DFT results

Q: What does r²SCAN give for a Zn atom (bonded to 4 O; 3.42 Å from the defect) at interstitial H (charge +1; as a hydroxyl; nearest metals In at 2.6 Å, In at 2.7 Å, Ga at 3.0 Å, Ga at 3.0 Å and Zn at 3.4 Å) in InGaZnO₄ (amorphous) (remark: not checked against measurements; a learned potential made the glass; without the cell's charged background, about 0.2 eV higher per unit of positive charge; with the core hole its sign may differ)?
A: The initial-state ΔBE(Zn 1s) vs. the Zn mean in the defect-free film is -0.05 eV and the initial-state Zn 1s core-level shift (CLS) from the same atom's binding energy in the pristine structure is 0.05 eV.